First-principles data

GaAlNP (P3m1), +0.8% biaxial strain in the (0001) plane
functional: DFT (r2SCAN)
strain energy per atom: 1.489 meV atom⁻¹
mean in-plane normal stress in the tension-positive convention: 1.939 GPa

trigonal ordered Sn0.2Si0.8C (#156), +2% [0001] uniaxial strain, lateral dimensions fixed
functional: DFT (PBE)
strain energy per atom: 6.539 meV atom⁻¹
uniaxial tensile stress (negative in compression): 8.925 GPa

rhombohedral W6Mo (#148), +3% equibiaxial strain in (0001)
functional: DFT (r2SCAN)
strain energy per atom: 47.86 meV atom⁻¹
mean in-plane normal stress in the tension-positive convention: 15.63 GPa

monoclinic CdHg2Te3 (#5), uniaxial strain ε = -0.75% along [100]
functional: PET-OMAD-S (machine-learned potential)
strain energy per atom: 0.174 meV atom⁻¹
uniaxial tensile stress (negative in compression): -0.244 GPa

monoclinic PbRu3O8 (#12), uniaxial strain ε = -2% along [001]
functional: GFN1-xTB (tight binding)
strain energy per atom: 1.675 meV atom⁻¹
uniaxial tensile stress (negative in compression): -1.616 GPa

orthorhombic ordered Zr0.125Ti0.875Si (#47), uniaxial strain ε = -1% along [100]
functional: MACE-MPA-0 (machine-learned potential)
strain energy per atom: 0.147 meV atom⁻¹
uniaxial tensile stress (negative in compression): -0.297 GPa

orthorhombic Si4CGe3 (#38), uniaxial strain ε = -1.5% along [100]
functional: PET-OMAD-S (machine-learned potential)
strain energy per atom: 1.656 meV atom⁻¹
uniaxial tensile stress (negative in compression): -1.966 GPa

rhombohedral SiC (#166), uniaxial strain ε = +0.8% along [11-20]
functional: DFT (PBE)
strain energy per atom: 0.951 meV atom⁻¹
uniaxial tensile stress (negative in compression): 3.407 GPa